Computed values

crystal & space group & system & theory & remark & IP [eV] & experiment \\
\hline
stannite SnZnCu$_2$S$_4$ & - & (1 1 0) facet, top layer Cu$_2$S$_2$, then ZnSnS$_2$, from the bulk band edges & r2SCAN & - & 5.7 & SnZnCu2S4 (I-4): ionisation energy = 5.28 eV (single crystal, XPS) \\
tetragonal ZnCdGe$_2$As$_4$ & I$\bar{4}$, #82 & (0 0 1) facet, top layer a half layer of As, then CdGe, from the bulk band edges & r2SCAN & - & 5.1 & - \\
cubic Zn$_4$OS$_3$ & P$\bar{4}$3m, #215 & (1 1 0) facet, top layer Zn, then 2 S, from the bulk band edges & r2SCAN & - & 6.6 & - \\
tetragonal gadolinium vanadium oxide GdVO$_4$ & I4$_1$/amd, #141 & (1 0 0) facet, top layer O, then GdVO$_2$, from the bulk band edges & HSE06 & - & 8.6 & - \\
monoclinic Cu$_2$PO$_4$F & C2/c, #15 & (0 0 1) facet, top layer a half layer of Cu, then OF, 2 O, Cu, O, P, P, O, Cu, 2 O, OF and 2 Cu, from the bulk band edges & HSE06 & - & 8.3 & - \\
AgMg2AlSe4 & I-42m & (101) surface, ending in half a plane of Ag over Se, from the bulk band edges & HSE06 & - & 6.5 & - \\
orthorhombic rubidium palladium selenide Rb$_2$PdSe$_2$ & Immm, #71 & (0 1 1) facet, top layer Rb, then Se, from the bulk band edges & HSE06 & - & 3.7 & - \\
monoclinic aluminum vanadium oxide AlV$_3$O$_9$ & C2/c, #15 & (1 0 $\bar{1}$) facet, top layer O, then O, from the bulk band edges & r2SCAN & - & 9.3 & - \\
orthorhombic AuBaSeF & Cmme, #67 & (1 1 0) facet, top layer a half layer of Au, then BaSeF, from the bulk band edges & HSE06 & - & 4.6 & - \\
Na3AlH6 & Fm-3m & (100) surface, ending in NaAlH4 over H, from the bulk band edges & HSE06 & - & 4.5 & - \\
tetragonal Rb$_2$In$_3$ intermetallic & I4/mmm, #139 & (1 1 0) facet, top layer Rb, then In, from the bulk band edges & r2SCAN & - & 2.2 & - \\
rhombohedral rubidium lutetium sulfide RbLuS$_2$ & R$\bar{3}$m, #166 & (0001) facet, top layer a half layer of Rb, then S, from the bulk band edges & HSE06 & The ionisation energy lies outside the usual range, so it may be wrong & 1.9 & - \\